We ran HSE06+SOC on Mg0.125Zn0.875O/ZnO on Mg0.125Zn0.875O(0001) and found that its electron barrier from the first layer into the second is -0.179 eV, its computed first layer's gap is 2.74 eV and its computed second layer's gap is 2.47 eV.
When the In0.375Ga0.625As0.125Sb0.875/Al0.4375Ga0.5625As0.125Sb0.875 heterojunction, coherently strained to (001)-oriented AlAs0.25Sb0.75 is calculated with HSE06+SOC, the electron barrier from the first layer into the second is 0.522 eV, the hole barrier from the first layer into the second is 0.302 eV, the computed first layer's gap is 0.327 eV and the computed second layer's gap is 1.15 eV.
When the Ge/In0.75Al0.25As0.0625P0.9375 heterojunction, coherently strained to (110)-oriented Ge is calculated with HSE06+SOC (remark: this method failed a lab check: barrier for electrons), the electron barrier from the first layer into the second is 0.138 eV.
We ran HSE06+SOC on InAs0.875P0.125/In0.375Ga0.625As on InP(001) and found that its electron barrier from the first layer into the second is 0.118 eV, its hole barrier from the first layer into the second is 0.0370 eV, its computed first layer's gap is 0.447 eV and its computed second layer's gap is 0.602 eV.
We ran a dielectric-dependent hybrid+SOC on the SrZrO3/K0.5Na0.5Ta0.5Nb0.5O3 heterojunction, coherently strained to (001)-oriented LaScO3 (remark: this method failed a lab check: barrier for electrons) and found that its electron barrier from the first layer into the second is -2.08 eV.
We ran HSE06+SOC on GaAs0.875Sb0.125/In0.25Ga0.75As on GaAs(001) and found that its electron barrier from the first layer into the second is -0.209 eV, its hole barrier from the first layer into the second is 0.102 eV, its computed first layer's gap is 1.06 eV and its computed second layer's gap is 0.950 eV.
When Ge/Si0.34375Ge0.53125Sn0.125 on Si0.34375Ge0.53125Sn0.125(110) is calculated with HSE06+SOC, the electron barrier from the first layer into the second is 0.0695 eV, the hole barrier from the first layer into the second is 0.147 eV, the computed first layer's gap is 0.610 eV and the computed second layer's gap is 0.826 eV.
When Al0.375Ga0.625As0.125Sb0.875/Al0.0625Ga0.9375Sb on In0.0625Ga0.9375Sb(001) is calculated with HSE06+SOC, the electron barrier from the first layer into the second is -0.186 eV, the hole barrier from the first layer into the second is -0.164 eV, the computed first layer's gap is 0.941 eV and the computed second layer's gap is 0.591 eV.
As measured, the interface of Ge with AlAs has a conduction band offset of 0.55 eV (AlAs's edge is the higher, 300 K). When the Ge/AlAs heterojunction, coherently strained to (110)-oriented Ge is calculated with HSE06+SOC (remark: this method failed a lab check: barrier for electrons), the electron barrier from the first layer into the second is -0.00618 eV.
We ran HSE06+SOC on Al0.6875Ga0.3125As/InP on In0.5625Ga0.4375P(001) and found that its electron barrier from the first layer into the second is -0.465 eV, its hole barrier from the first layer into the second is -0.0371 eV, its computed first layer's gap is 1.93 eV and its computed second layer's gap is 1.42 eV.
We ran HSE06+SOC on GaAs0.875P0.125/Al0.25Ga0.75As on GaAs(001) and found that its electron barrier from the first layer into the second is 0.111 eV, its hole barrier from the first layer into the second is 0.112 eV, its computed first layer's gap is 1.40 eV and its computed second layer's gap is 1.62 eV.
When GaAs0.8125P0.1875/Hg0.25Zn0.1875Mg0.5625S on GaAs(110) is calculated with HSE06+SOC (remark: this method failed a lab check: barrier for electrons), the electron barrier from the first layer into the second is -0.373 eV.